Task: estimate the DFT-r2SCAN result for YbOsO3 (space group Cmcm).
Answer: formation energy from the elements -2.07 eV atom⁻¹